Q: What does r²SCAN+rVV10 give for bcc W (110) on top of M'-GdTaO<sub>4</sub> (001), lattice match 4 (remark: this method failed a lab check: work of separation)?
A: The work of separation is 2.06 J/m².

Q: What does DFT-r2SCAN give for Er3Si5 on CdTe(001)?
A: The interface energy is 0.0183 J/m².

Q: What does r²SCAN+rVV10 with HSE06 band edges give for monoclinic PbTi<sub>3</sub>O<sub>7</sub> (100) on top of cubic GaP (110)?
A: The valence offset (film less substrate) is -1.19 eV and the conduction offset (film less substrate) is -0.118 eV.

Task: estimate the r²SCAN+rVV10 result for orthorhombic IrGe (001) on top of ferroelectric orthorhombic ZrO<sub>2</sub> (100) (remark: this method failed a lab check: work of separation).
Answer: work of separation 1.07 J/m²

Task: estimate the a dielectric-dependent hybrid + spin-orbit coupling result for the BaSnO<sub>3</sub>/SrHfO<sub>3</sub> heterojunction on SrHfO<sub>3</sub>(001) (remark: this method failed a lab check: barrier for electrons).
Answer: electron barrier from the first layer into the second 3.25 eV

Q: What does r²SCAN with hybrid band edges give for the a-Y<sub>0.6</sub>Al<sub>0.4</sub>O<sub>1.29</sub>N<sub>0.14</sub>/4H-SiC heterojunction (remark: a learned potential made the glass; this method failed a lab check: barrier for electrons)?
A: The electron barrier is 0.412 eV.

Q: What does r²SCAN+rVV10 with HSE06 band edges give for a fcc Au (111) contact to chalcopyrite ZnSnSb<sub>2</sub> (110) (remark: this method failed a lab check: a barrier's change between two metals on one substrate)?
A: The electron barrier is 0.232 eV and the hole barrier is 0.130 eV.

Task: estimate the r²SCAN+rVV10 with HSE06 band edges result for a monoclinic TaSb<sub>2</sub> (20-1) contact to trigonal Ge<sub>2</sub>Sb<sub>2</sub>Te<sub>5</sub> (0001) (remark: this method failed a lab check: a barrier's change between two metals on one substrate).
Answer: electron barrier 0.230 eV and hole barrier 0.103 eV

Q: What does r²SCAN+rVV10 give for hexagonal Hf<sub>2</sub>S (10-12) on top of monoclinic MgWO<sub>4</sub> (11-1)?
A: The shortest distance across is 1.99 Å and the interface dipole is -0.378 eV.

Q: What does DFT-r2SCAN give for the Fe<sub>3</sub>Ge (110) surface (Fm-3m, no. 225)?
A: The surface energy is 1.7 J/m2.

Task: estimate the r²SCAN with HSE06 band edges result for a Gd<sub>5</sub>Si<sub>3</sub>/Ge (100) Schottky contact (remark: 4f levels left out).
Answer: electron barrier 0.245 eV and hole barrier 0.408 eV

Task: estimate the r²SCAN+rVV10 with HSE06 band edges result for trigonal MgBe<sub>2</sub>N<sub>2</sub> (0001) on top of rhombohedral Al<sub>6</sub>Ge<sub>5</sub> (10-11).
Answer: valence offset (film less substrate) -1.87 eV and conduction offset (film less substrate) 2.75 eV

Task: estimate the r²SCAN+rVV10 result for fcc Pt (111) on top of orthorhombic SrCaSn (001) (remark: this method failed a lab check: work of separation).
Answer: work of separation 2.85 J/m²

Task: estimate the r²SCAN+rVV10 result for fcc Ni (110) on top of tetragonal CrO<sub>2</sub> (110), lattice match 2.
Answer: work of separation 2.75 J/m², shortest distance across 1.85 Å and contact potential -1.73 eV

Task: estimate the r²SCAN+rVV10 with HSE06 band edges result for the CdPSe<sub>3</sub>/Bi<sub>2</sub>Te<sub>2</sub>Se vdW heterojunction.
Answer: electron barrier from the lower sheet into the upper 1.10 eV

Task: estimate the r²SCAN+rVV10 with HSE06 band edges result for R-3m Ba3V2O8(0001) on Fm-3m CaF2(111).
Answer: valence offset (film less substrate) 2.65 eV and conduction offset (film less substrate) -1.50 eV

Q: What does r²SCAN+rVV10 with HSE06 band edges give for chalcopyrite-type CuPN<sub>2</sub> (101) on top of SiC (110) (F-43m)?
A: The valence offset (film less substrate) is -0.0389 eV and the conduction offset (film less substrate) is 1.03 eV.

Task: estimate the r²SCAN+rVV10 result for cubic InP (111)A on top of orthorhombic PbBr<sub>2</sub> (001), lattice match 2.
Answer: work of separation 0.482 J/m², shortest distance across 2.70 Å and interface dipole -0.578 eV

Task: estimate the r²SCAN+rVV10 with HSE06 band edges result for Pm-3m LaPd3(110) on R-3m LaSb5O12(10-14) (remark: this method failed a lab check: a barrier's change between two metals on one substrate).
Answer: electron barrier 1.75 eV and hole barrier 2.95 eV

Q: What does r²SCAN+rVV10 give for tetragonal Ti<sub>5</sub>Si<sub>4</sub> (001) on top of cubic HfRu (100), lattice match 4?
A: The work of separation is 4.67 J/m², the shortest distance across is 2.28 Å and the contact potential is 0.0192 eV.

Q: What does r²SCAN+rVV10 give for cubic YPd<sub>3</sub> (111) on top of cubic ScAl<sub>3</sub> (111)?
A: The work of separation is 3.34 J/m², the shortest distance across is 2.71 Å and the contact potential is -0.211 eV.

Q: What does r²SCAN+rVV10 with HSE06 band edges give for Cu(111) on PbWO4(101) (scheelite structure)?
A: The electron barrier is 1.98 eV.

Task: estimate the r²SCAN+rVV10 result for Fm-3m Pd(111) on Cmc21 Ag2GeS3(100) (remark: this method failed a lab check: work of separation).
Answer: work of separation 1.42 J/m²

Q: What does r²SCAN+rVV10 give for rhombohedral NaErS<sub>2</sub> (10-14) on top of rhombohedral NaYS<sub>2</sub> (10-14)?
A: The work of separation is 1.28 J/m², the shortest distance across is 2.72 Å and the interface dipole is 0.104 eV.

Q: What does r²SCAN+rVV10 give for Pm-3m YAg(110) on Pm-3m TiRu(110)?
A: The work of separation is 3.26 J/m², the shortest distance across is 2.84 Å and the contact potential is -1.16 eV.

Q: What does HSE06 with r²SCAN's spin-orbit shift give for the HfSe<sub>3</sub>/PbBi<sub>2</sub>Te<sub>4</sub> vdW heterojunction?
A: The theoretical upper sheet's gap is 1.05 eV.

Q: What does DFT-r2SCAN give for Fe-doped Cu at 400 K?
A: The free energy of segregation to grain boundaries is -0.127 eV, the segregation energy at the deepest site is -0.138 eV and the volume added per dissolved atom is 1.30 Å³.

Q: What does r²SCAN+rVV10 give for bcc Mo (111) on top of rhombohedral MnTiO<sub>3</sub> (0001) (remark: this method failed a lab check: work of separation)?
A: The work of separation is 2.06 J/m².

Task: estimate the r²SCAN+rVV10 result for monoclinic MgGeO<sub>3</sub> (110) on top of rhombohedral Sb<sub>2</sub>Te<sub>3</sub> (0001).
Answer: work of separation 0.302 J/m², shortest distance across 3.11 Å and interface dipole 0.261 eV

Q: What does r²SCAN+rVV10 give for antiperovskite Sr<sub>3</sub>BiN (110) on top of cubic SrF<sub>2</sub> (111), lattice match 2?
A: The work of separation is 0.333 J/m², the shortest distance across is 2.44 Å and the interface dipole is 0.253 eV.

Q: What does r²SCAN+rVV10 with HSE06 band edges give for cubic Si (111) on top of orthorhombic YF<sub>3</sub> (101)?
A: The valence offset (film less substrate) is 7.14 eV and the conduction offset (film less substrate) is -2.06 eV.

Task: estimate the r²SCAN+rVV10 with HSE06 band edges result for fcc Ag(111) on a tetragonal Cu₂ZnGeS₄(103) substrate (remark: this method failed a lab check: a barrier's change between two metals on one substrate).
Answer: electron barrier 0.896 eV and hole barrier 0.765 eV